With PBE, we obtain for tetragonal Au4SbAs in P4mm, #99 a density ρ of 13.13 g/cm3, an average distance from each atom to its closest neighbor of 2.738 Å, an a of 4.328 Å, a lattice constant c of 6.644 Å and an avg. 1NN shell distance (Au site) of 2.974 Å.
With PBE, we obtain for hexagonal YZr intermetallic in P-6m2, #187 a density ρ of 5.489 g/cm3, an average distance from each atom to its closest neighbor of 3.338 Å, an a of 3.419 Å, a lattice constant c of 5.383 Å and a mean distance between the yttrium site and the 12 closest atoms of 3.378 Å.
Calculations on trigonal lead mercury sulfide (PbHgS2) in P3m1, #156 with r2SCAN yield a density ρ of 6.413 g/cm3, an average distance from each atom to its closest neighbor of 2.636 Å, an a of 4.213 Å, a lattice constant c of 7.949 Å and an avg. 1NN shell distance (S site) of 2.660 Å.
With PBE+D3(BJ), we obtain for Se in C2/m (at 1 GPa) a density ρ of 6.066 g/cm3, an average distance from each atom to its closest neighbor of 2.660 Å and a minimum nearest-neighbour distance for Se of 2.646 Å. Experimentally, Se (hexagonal-rhombohedral (grey, metallic), P3121) at ambient pressure has a density of 4.82 g/cm³.